Computed values

1. H2* + I* → HI* + H* step on the mixed Mo/Si-terminated tetragonal MoSi2 (110) surface: optB88-vdW//rev-vdW-DF2 (remark: not checked against measurements) reaction energy at infinite separation of the adsorbed species 1.34 eV
2. reaction Sc(Me-amd)3(g) + SiH2Cl2(g) → ScSi(s) + 3 CH3NC(CH3)NCH2(g) + 3/2 H2(g) + 2 HCl(g), Me-amd: N,N'-dimethylacetamidinate: optB88-vdW//rev-vdW-DF2 (remark: this method missed its lab check, putting depositions too far uphill) electronic contribution to the reaction energy 8.43 eV, Gibbs free energy of reaction at 200 °C and 1 bar partial pressure of each gas 4.86 eV, Gibbs free energy of reaction at 300 °C and 1 bar partial pressure of each gas 4.23 eV, Gibbs free energy of reaction at 400 °C and 1 bar partial pressure of each gas 3.59 eV
3. reaction SiH3CH3* → CH3* + SiH3* on Si-terminated Mo3Si(110) precovered with 7.4 CH3 per nm², surface cell area 1.35 nm²: harmonic transition-state theory on RPBE//rev-vdW-DF2 (remark: the layer has a lower arrangement that the search missed; the layer rearranges into a higher form than its reference, and a lower one may exist) log10 of the reactive sticking coefficient at 300 °C, neglecting site blocking by the layer -23.9
4. wurtzite InN in P63mc, O on N's site, charge +1: r²SCAN + T-matrix (remark: not checked against measurements; the defect's scattering is probably a little low; a charged defect's resonance can depend on the cell's size) frequency of the lowest phonon-scattering resonance, sharp or broad, determined from scattering phase shifts 5.7 THz
5. •Si≡O3 defect near the interface of SiO2 on Si-strained Si0.75Ge0.25(110), 4.3 Å into the amorphous SiO2 from interface 2, total charge 0, reaction: Si-H + HF → Si-F + H2: HSE06 hybrid DFT (remark: one path at one site in one model; the products have a lower arrangement; not checked against measurements) reverse reaction barrier 2.45 eV, reaction energy -0.74 eV
6. rock-salt MgO, complex of a N dopant on an O site and a N dopant on an O site, charge +2, spin 1, about D2h symmetry, nucleus: Mg with 4 O at 1.91 to 2.17 Å and 2 N at 2.01 to 2.03 Å, 2.01 Å from the atom with the most spin, mean of 2 alike: HSE06 hybrid DFT (remark: the isotropic part lacks core polarization) A_iso(²⁵Mg) 3.40 MHz, b(²⁵Mg) = (A∥ − a)/2 -0.50 MHz
7. zinc-blende GaAs in F-43m, complex of As on the Ga site and H in an interstitial position, charge 0, spin 1/2, about C3v symmetry, nucleus: H with 1 As at 1.56 Å, part of the defect, 2.83 Å from the atom with the most spin: HSE06 hybrid DFT (remark: this charge is never the stable one) isotropic ¹H HFCC a_iso -8.49 MHz, electron–nuclear dipolar coupling A_dip of ¹H (A∥ = A_iso + 2A_dip) 0.67 MHz, ∫(ρ↑ − ρ↓) dV over the atom's Voronoi cell 0.003 electrons, s contribution to the site's PAW-sphere spin magnetisation -0.002 electrons
8. the aqueous half-reaction [TiCl(OH)3(H2O)2] + H⁺ + e⁻ ⇌ [TiCl(OH)2(H2O)3]: LC-ωPBE-D3(BJ)/SMD//B3LYP-D4 with no outer waters (remark: the same calculation in ωB97M-V/SMD missed its lab check; the method's mean absolute error on like measurements is 0.44 V) standard reduction potential E° versus the standard hydrogen electrode -0.02 V
9. Si3N4 in P63/m, cleavage fracture on (11-21) planes, Si-terminated on both sides, β-Si3N4-type lattice, cut where adjacent atomic planes are 0.52 Å apart: PBEsol on rescaled r²SCAN geometries (remark: not checked against measurements) unrelaxed work of separation (both surfaces combined) 8.23 J/m^2, maximum traction under rigid separation (estimated at the r2SCAN peak-traction opening) 64.4 GPa
10. pristine anatase TiO2(001), etch step *TiCl3 + HCl(g) → *TiCl3-Cl + H (on 1 Cl) (HCl splitting its H-Cl bond; once the site has reacted with 3 HCl), 1.28 nm² surface cell: RPBE//r²SCAN+rVV10 (remark: not checked against measurements; a barrierless path may exist; a higher saddle may lie on the way; other bonds change too; the product isn't quite the equation's; the saddle covers only a later part of the step; the saddle covers only part of the step; the surface is metastable, as it has a lower form) activation energy of the reverse reaction 0.52 eV
11. wurtzite GaN, complex of a Fe dopant on a Ga site and a Sc dopant on a Ga site, charge 0, spin 5/2, about C1 symmetry, nucleus: Sc with 4 N at 2.05 to 2.07 Å, part of the defect, 3.21 Å from the atom with the most spin: HSE06 hybrid DFT ∫(ρ↑ − ρ↓) dV over the atom's Voronoi cell 0.022 electrons, s contribution to the site's PAW-sphere spin magnetisation 0.002 electrons, p-orbital spin population in the atom's PAW sphere 0.003 electrons, d-projected spin magnetization within the atom's PAW sphere 0.020 electrons
12. aqueous cleavage of the Si-Ge bond of Si(OH)2-Ge on an edge of a ten-atom cage cut from silicon and capped with H, as on a (100) face, with Si elsewhere (a cluster model of SiGe) by HF2⁻, 3 extra explicit H2O, [etchant] = 1 M, associative pathway: LC-ωPBE-D3(BJ)/SMD//B3LYP-D4 (remark: this method missed its lab check) relative Gibbs energy of the post-reaction complex (25 °C, separated reactants as zero) -56.5 kJ/mol
13. the reaction Al(CH3)2ClI* → Al(CH3)2I* + Cl* on Al/Cu-terminated θ-CuAl2(101): optB88-vdW//rev-vdW-DF2 (remark: this method puts whole depositions too far uphill; an adsorbate has partly split) reaction energy at infinite separation of the adsorbed species -0.16 eV
14. bilayer of ZrSSe (S-Zr-Se from the bottom) in AbC AcB stacking, stacking written from the bottom layer up, anion sites capitalized: DFT-LDA (remark: not checked against measurements) vertical distance between the nearest atomic planes of adjacent layers 2.898 Å, electrostatic potential step Δφ across the slab (vacuum above minus below) -26.7 mV, rigid-layer shear (C) mode frequency 14.1 cm⁻¹, rigid-layer breathing mode frequency 36.1 cm⁻¹
15. solid Os(C9H5F3N3)2(CO)2 (C9H5F3N3 has SMILES FC(F)(F)c1cc(-c2ccccn2)[n-]n1), molecular crystal, SG P2/c, 4 f.u./primitive cell, disordered structure treated as ordered: rev-vdW-DF2 (remark: this method missed its lab check on differences between like compounds; melting and decomposition are ignored; this method overstates metal-organics' vapor pressures, on average over tenfold; a very soft mode may overstate the entropy and pressure; this functional's sublimation energies depend on the pseudopotentials) log10 vapour pressure (Pa) at 25 °C -8.7, log10 vapour pressure (Pa) at 175 °C 0.3, log10 vapour pressure (Pa) at 225 °C 2.0, log10 vapour pressure (Pa) at 275 °C 3.4, sublimation temperature T_sub at a vapour pressure of 1 mmHg 502 K
16. bare Pd(111), C atom (in C2H6N; bonded to 3 H and N; one of 2 alike) of the adsorbed product of the step Ti(NMe2)4 → Ti(NMe2)3* + NMe2*, coverage 0.95 per nm²: r²SCAN ΔSCF on r²SCAN+rVV10 geometries (remark: not checked against measurements; the product may have lower forms) core-level C 1s binding-energy shift (relative to C bonded to 3 H and N in gaseous Ti(NMe2)4, a mean over 8 such atoms, after adding the adsorbate-free surface's work function) -0.55 eV, initial-state part of the C 1s shift (relative to C bonded to 3 H and N in gaseous Ti(NMe2)4, a mean over 8 such atoms, after adding the adsorbate-free surface's work function) 1.85 eV, final-state (screening) part of the C 1s shift (relative to C bonded to 3 H and N in gaseous Ti(NMe2)4, a mean over 8 such atoms, after adding the adsorbate-free surface's work function) -2.40 eV